Simulation summary

formula; system; method; remark; highest occupied electronic level measured from that of the polar Pca2_1 structure, with energies lined up at the anions [eV]; ΔEC relative to the polar Pca21 phase (aligned at the anions) [eV]
Sn-doped antipolar orthorhombic Pbca ZrO₂ with 3.12% of the cation sites occupied by Sn; unstressed, disorder represented by a single Zr₃₁SnO₆₄ quasirandom cell; HSE06 on r2SCAN+rVV10 geometries; not checked against measurements; -0.12; -0.11
m-phase HfO₂ (P21/c), Ca dopant at 3.12% of cation sites, O vacancies at 1.56% (charge-compensating) and 1.56% (uncompensated) of O sites; unstressed, disorder represented by a single Hf₃₁CaO₆₂ quasirandom cell; HSE06 on r2SCAN+rVV10 geometries; not checked against measurements; -0.18; -0.05
(Al,Sc):Hf₀.₅Zr₀.₅O₂, tetragonal P42/nmc, 6.25% Al plus 6.25% Sc cation-site substitution with compensating vacancies on 3.12% of O sites; unstressed, disorder represented by a single Hf₁₄Zr₁₄Al₂Sc₂O₆₂ quasirandom cell; HSE06 on r2SCAN+rVV10 geometries; "not checked against measurements; a more distorted form of the stress-free polar phase is lower; the tetragonal cell is distorted, and is tetragonal only on average"; -0.10; 0.46
tetragonal (P42/nmc) Hf0.5Zr0.5O2 with Al on 6.25% of the cation sites, Ga on 6.25% of the cation sites and compensating vacancies on 3.12% of the O sites; stress-free, one quasi-random Hf14Zr14Al2Ga2O62 cell; HSE06 on r2SCAN+rVV10 geometries; "not checked against measurements; the polar phase is strongly distorted; the tetragonal cell is distorted, and is tetragonal only on average"; 0.02; 0.07
Sc-doped tetragonal (P42/nmc) Hf₀.₅Zr₀.₅O₂ with Sc on 18.8% of cation sites and compensating vacancies on 4.69% of O sites; unstressed, disorder represented by a single Hf₁₃Zr₁₃Sc₆O₆₁ quasirandom cell; HSE06 on r2SCAN+rVV10 geometries; "not checked against measurements; the polar phase is strongly distorted; a more distorted form of the stress-free polar phase is lower; the tetragonal cell is distorted, and is tetragonal only on average; nearer to cubic than to tetragonal"; -0.12; 0.14
Er-doped tetragonal (P42/nmc) HfO₂ with Er on 12.5% of cation sites and compensating vacancies on 3.12% of O sites; unstressed, disorder represented by a single Hf₂₈Er₄O₆₂ quasirandom cell; HSE06 on r2SCAN+rVV10 geometries; "not checked against measurements; the tetragonal cell is distorted, and is tetragonal only on average; 4f levels left out"; 0.01; 0.60
m-phase HfO₂ (P21/c) containing yttrium at 12.5% and niobium at 12.5% of all cations; unstressed, disorder represented by a single Hf₂₄Y₄Nb₄O₆₄ quasirandom cell; HSE06 on r2SCAN+rVV10 geometries; not checked against measurements; 0.02; -0.19
centrosymmetric orthorhombic Hf₀.₂₅Zr₀.₇₅O₂ (Pbcn); unstressed, disorder represented by a single Zr₂₄Hf₈O₆₄ quasirandom cell; HSE06 on r2SCAN+rVV10 geometries; not checked against measurements; -0.40; 0.23
erbium-doped HfO₂, monoclinic P21/c polymorph, 6.25% cation-site substitution, 1.56% of O sites vacant as compensation; unstressed, disorder represented by a single Hf₃₀Er₂O₆₃ quasirandom cell; HSE06 on r2SCAN+rVV10 geometries; "not checked against measurements; 4f levels left out"; 0.05; 0.45
tetragonal Hf₀.₅Zr₀.₅O₂ in P42/nmc with Ge at 3.12% of the cation sites and uncompensated O vacancies at 1.56% of the O sites; unstressed, disorder represented by a single Zr₁₆Hf₁₅GeO₆₃ quasirandom cell; HSE06 on r2SCAN+rVV10 geometries; "not checked against measurements; the tetragonal cell is distorted, and is tetragonal only on average"; 0.22; 0.35
m-phase HfO₂ (P21/c) containing lanthanum at 12.5% and tantalum at 12.5% of all cations; unstressed, disorder represented by a single Hf₂₄La₄Ta₄O₆₄ quasirandom cell; HSE06 on r2SCAN+rVV10 geometries; "not checked against measurements; the polar phase is strongly distorted"; 0.12; -0.32
tetragonal (P42/nmc) HfO2 with Al on 3.12% of the cation sites and Nb on 3.12% of the cation sites; stress-free, one quasi-random Hf30AlNbO64 cell; HSE06 on r2SCAN+rVV10 geometries; not checked against measurements; -0.18; 0.19
monoclinic HfO₂ of space group P21/c doped with Gd (12.5% of cation sites) and Ge (6.25% of cation sites), compensated by vacancies on 3.12% of O sites; unstressed, disorder represented by a single Hf₂₆Gd₄Ge₂O₆₂ quasirandom cell; HSE06 on r2SCAN+rVV10 geometries; "not checked against measurements; a more distorted form of the stress-free monoclinic phase is lower; 4f levels left out"; -0.03; -0.06
(Gd,Ti):Hf₀.₅Zr₀.₅O₂, tetragonal P42/nmc, 6.25% Gd plus 3.12% Ti cation-site substitution with compensating vacancies on 1.56% of O sites; unstressed, disorder represented by a single Zr₁₅Hf₁₄Gd₂TiO₆₃ quasirandom cell; HSE06 on r2SCAN+rVV10 geometries; "not checked against measurements; 4f levels left out"; -0.11; 0.80
Sc,Ta:Hf₀.₅Zr₀.₅O₂, orthorhombic Pbcn, 3.12% Sc + 3.12% Ta on cation sites; unstressed, disorder represented by a single Hf₁₅Zr₁₅ScTaO₆₄ quasirandom cell; HSE06 on r2SCAN+rVV10 geometries; not checked against measurements; -0.40; 0.16
Lu-doped tetragonal (P42/nmc) HfO₂ with Lu on 6.25% of cation sites and compensating vacancies on 1.56% of O sites; unstressed, disorder represented by a single Hf₃₀Lu₂O₆₃ quasirandom cell; HSE06 on r2SCAN+rVV10 geometries; not checked against measurements; -0.07; 0.97